Simulation summary

Ba4Sr4Ca3 [C2/m] was studied in DFT-r2SCAN, where its V/N equals 56.2 Å3/atom.

Ca3CuGa3Ge2 [P-62m] was studied in DFT-r2SCAN, where its V/N equals 20.1 Å3/atom.

Within DFT-r2SCAN, Ca2Pt4AgSb3 [P-4m2] is found to have a V/N of 21.9 Å3/atom.

Y6Bi2Sb3Te [C2/m] was studied in r2SCAN+rVV10, where its V/N equals 30.0 Å3/atom.